We ran r²SCAN on r²SCAN+rVV10 geometries on a Cl atom (bonded to Al; one of 2 alike) of intact adsorbed AlCl3 on Ir(111), with a quarter layer of O in fcc hollows (2×2) (coverage 0.98 per nm²) and found that its Bader charge of Cl (ground state) is -0.79 e, its Bader charge of Cl (with the core hole, counting its charge) is 0.01 e and its adsorbate's gain of Bader electrons with the core hole (which overstates the charge transfer) is 0.27.